Calculated properties

In2PSb in P21/m, (001) surface, 10.8 Å film
functional: MS0
remark: doubtful: it includes the strain energy of another functional's geometry
surface energy σ: 0.3 J m-2

Ca2PtO4 in Pbam, (100) surface, 11.4 Å film
functional: HISS+SOC
remark: doubtful: it includes the strain energy of another functional's geometry
surface energy σ: 2.1 J m-2

CuNiTe (001) surface in #129, film thickness 17.3 Å
functional: HSE
remark: doubtful: it includes the strain energy of another functional's geometry
surface energy σ: 0.4 J m-2

AsIrTe (100) surface in #14, film thickness 12.4 Å
functional: DFT-LDA
remark: doubtful: it includes the strain energy of another functional's geometry
surface energy σ: 1.0 J m-2

Al5Se8 in F-43m, (001) surface, 15.6 Å film
functional: HISS
remark: doubtful: it includes the strain energy of another functional's geometry
surface energy σ: 0.0 J m-2

Ag2Pd3Sn in C2/m, (010) surface, 4.2 Å film
functional: GGA-PBEsol
surface energy σ: 1.4 J m-2

ordered ScTe0.5S0.5 (11-20) surface in #194, film thickness 9.5 Å
functional: HISS
remark: doubtful: it includes the strain energy of another functional's geometry
surface energy σ: 0.9 J m-2

Sc3GeTe2 in C2/c, (010) surface, 12.0 Å film
functional: SOGGA
remark: doubtful: it includes the strain energy of another functional's geometry
surface energy σ: 1.5 J m-2

Ag5Al3 in R3m, (11-20) surface, 5.8 Å film
functional: SevenNet-0 (machine-learned potential)
surface energy σ: 0.8 J m-2

Fe2Ga3 (0001) surface in #164, film thickness 9.8 Å
functional: MACE-MPA-0 (machine-learned potential)
surface energy σ: 1.3 J m-2

TiSi2-type Al2Ru (010) surface, film thickness 12.0 Å
functional: DFT-LDA
remark: doubtful: it includes the strain energy of another functional's geometry
surface energy σ: 2.7 J m-2

InRuZr6 (10-10) surface in #148, film thickness 7.0 Å
functional: r²SCAN
surface energy σ: 1.7 J m-2

In5Sn (10-10) surface in #155, film thickness 9.9 Å
functional: GGA-PBEsol
surface energy σ: 0.4 J m-2

RuCo2Ni in P-6m2, (11-20) surface, 7.7 Å film
functional: SevenNet-l3i5 (machine-learned potential)
surface energy σ: 2.3 J m-2

MgLa2SnO6 in R-3, (11-20) surface, 5.7 Å film
functional: r²SCAN
surface energy σ: 1.1 J m-2

CaPd2Sb in Pnma, (001) surface, 9.1 Å film
functional: r²SCAN
surface energy σ: 1.0 J m-2

Ca3Mg4 (101) surface in #139, film thickness 11.1 Å
functional: GGA-PBEsol
surface energy σ: 0.7 J m-2

La4NiPd (101) surface in #124, film thickness 9.5 Å
functional: GGA-PBEsol
surface energy σ: 0.9 J m-2

AlAu2Sr2 (100) surface in #43, film thickness 10.8 Å
functional: GGA-PBEsol
surface energy σ: 0.7 J m-2

C4HfNb5 (100) surface in #12, film thickness 19.9 Å
functional: HSE
remark: doubtful: it includes the strain energy of another functional's geometry
surface energy σ: 2.4 J m-2

Rb2Se5V (001) surface in #5, film thickness 14.8 Å
functional: r²SCAN
remark: not the ground state
surface energy σ: 0.2 J m-2

Mg2Nb2O7 (010) surface in #12, film thickness 8.7 Å
functional: HSE
surface energy σ: 0.7 J m-2

PdV (100) surface in #129, film thickness 9.2 Å
functional: r²SCAN
remark: doubtful: the cells may be in different spin or electronic states, so their differences needn't come from the stated change
surface energy σ: 1.9 J m-2

Ag2ZrCl6 in R-3, (0001) surface, 11.7 Å film
functional: HSE
surface energy σ: 0.0 J m-2

F5KZr (100) surface in #71, film thickness 10.4 Å
functional: r2SCAN+D3(BJ)-ATM
surface energy σ: 0.4 J m-2

Y2TeS in P63/mmc, (11-20) surface, 4.0 Å film
functional: vdW-DF2
remark: doubtful: it includes the strain energy of another functional's geometry
surface energy σ: 0.7 J m-2

Br2Cs (100) surface in #139, film thickness 12.2 Å
functional: PET-MAD-S 1.6 (machine-learned potential)
surface energy σ: 0.3 J m-2

CdK2S4Sn (001) surface in #121, film thickness 16.8 Å
functional: vdW-DF-cx
remark: doubtful: it includes the strain energy of another functional's geometry
surface energy σ: 0.9 J m-2

Ga3V5 (100) surface in #119, film thickness 5.5 Å
functional: HSE
remark: doubtful: it includes the strain energy of another functional's geometry
surface energy σ: 2.5 J m-2

AgInZr2 (110) surface in #123, film thickness 8.8 Å
functional: r²SCAN
surface energy σ: 1.5 J m-2

Ga2MgPt2Zn2 (11-20) surface in #166, film thickness 4.3 Å
functional: HSE
remark: doubtful: it includes the strain energy of another functional's geometry
surface energy σ: 1.1 J m-2

Ni4Sn2YZn (11-20) surface in #166, film thickness 8.4 Å
functional: HISS
remark: doubtful: it includes the strain energy of another functional's geometry
surface energy σ: 1.4 J m-2